Calculated properties

Compound	Symmetry	Theory	Remark	Energy of mixing from In2Au4BiSb and In2Ag4BiSb in the Amm2 structure [meV/atom]
In₂Ag₂Au₂BiSb	Amm2	PET-OMAD-S (machine-learned potential)	doubtful: the cell and its end members may not have kept one structure	4.657